Task: estimate the PBE result for Mg4BaSi2 in P42/mnm.
Answer: calculated energy band gap 0.00 eV

Q: What does PBEsol give for W4CsO12 in F-43m?
A: The formation enthalpy is -2.22 eV per atom.

Q: What does r²SCAN give for Ir2Fe in Immm?
A: The average volume per atom is 13.6 A^3/atom.

Task: estimate the LDA result for Cu3CsSe2 in P-3m1 (compare: mixture).
Answer: volume in the local-density approximation 26.81 A^3/atom and E_form calculated within the LDA -0.362 eV per atom

Q: What does r²SCAN give for Tl3GeTe3 in R-3?
A: The formation enthalpy is -0.31 eV per atom.

Task: estimate the r²SCAN result for Ba3Ir(CN)3 in P-6.
Answer: average volume per atom 21.9 A^3/atom

Q: What does r²SCAN give for Hf3Ni3Bi4 in I-43d?
A: The crystal density is 12.91 g/cm3, the energy above the convex hull of competing phases is 110 meV per atom and the E_coh per atom is 4.46 eV per atom.

Task: estimate the r²SCAN result for Eu2BrClF2 in Pmma (remark: the magnetic order is undecided).
Answer: largest local moment 6.78 Bohr magnetons, saturation magnetization 1.33 T and energy of the lowest non-ferromagnetic order relative to the ferromagnetic state 0.0 meV per magnetic atom

Q: What does r2SCAN+U give for NiK3F6 in C2/m?
A: The formation enthalpy is -2.62 eV per atom.

Q: What does r²SCAN give for LaWN3 in Pna21?
A: The formation enthalpy is -1.21 eV per atom.

Q: What does r²SCAN give for PbKSb in P63mc?
A: The crystal density is 5.32 g/cm3, the energy above the convex hull of competing phases is -50 meV per atom and the E_coh per atom is 2.51 eV per atom.

Task: estimate the PBEsol result for CuTi4P3 in P-31m.
Answer: crystal density 5.22 g/cm3 and Fermi-level density of states 1.14 per eV per atom

Task: estimate the r²SCAN result for TaYSr2O6 in C2/m (no spin).
Answer: crystal density 6.36 g/cm3 and E_coh per atom 6.73 eV per atom

Q: What does r²SCAN give for Be4CuNb in Cmmm?
A: The calculated energy band gap is 0.00 eV.

Task: estimate the the RPA on formation and cohesion (on PBEsol's orbitals) result for LiPN2 in I-42d.
Answer: random-phase-approximation (RPA) formation energy -0.82 eV per atom and RPA atomization energy per atom 4.44 eV per atom

Task: estimate the r2SCAN+U result for CrFeCl2F4 in P42nm.
Answer: formation enthalpy -2.25 eV per atom